Simulation summary

| crystal | system | method | remark | result |
|---|---|---|---|---|
| an O vacancy near the interface of orthorhombic HfO2(100) on amorphous SiO2 | 0.7 Å into the orthorhombic HfO2 from interface 1 | HSE06 hybrid DFT | one site in one model; the defect moves or rebonds away from this site; this method missed its lab check | E(+2/0) − E<sub>v</sub>, orthorhombic HfO<sub>2</sub> 5.26 eV |
| O vacancy in the interfacial region of orthorhombic HfO<sub>2</sub>(100) on amorphous Al<sub>2</sub>O<sub>3</sub> | 4.2 Å from interface 1 in a-Al<sub>2</sub>O<sub>3</sub>, coordinated by 3 Al | TASK | one site in one model; a metastable level in HSE06; not converged with the cell's size; a lower structure may be missing; the same calculation in HSE06 missed its lab check | E(+2/+1) − E<sub>v</sub>, orthorhombic HfO<sub>2</sub> 4.12 eV |